Simulation summary

4H-SiC (P63mc), interstitial Rh, net spin 1 μB at charge +2 and 2 μB at charge +1 by r²SCAN (remark: the spin is unsure) -> total mass-weighted distortion ΔQ (+2/+1) 1.18 amu^½ Å, max. atomic displacement, +2/+1 0.08 angstrom
monoclinic indium gallium zinc oxide (P2/m), N interstitial defect (N_{i}), with its cations ordered, net spin 0 μB at charge +3 and 1 μB at charge +2 by HISS (remark: an unsure charge correction) -> total mass-weighted distortion ΔQ (+3/+2) 3.51 amu^½ Å, max. atomic displacement, +3/+2 0.16 angstrom
monoclinic HfO2 (P21/c), C on O's site next to interstitial H, on the O site with 3 Hf neighbours at a mean 2.08 Å, net spin 0 μB at charge +1 and 1 μB at charge 0 by r²SCAN (remark: it has rearranged away from the named sites; one charge is never the lowest (negative U)) -> total mass-weighted distortion ΔQ (+1/0) 5.79 amu^½ Å, max. atomic displacement, +1/0 0.78 angstrom
α-quartz silicon(IV) oxide (P3_221), Ir interstitial defect (Ir_{i}), net spin 2 μB at charge +1 and 1 μB at charge 0, in a metastable form at charge +1 by HSE06 -> total mass-weighted distortion ΔQ (+1/0) 8.78 amu^½ Å, max. atomic displacement, +1/0 0.52 angstrom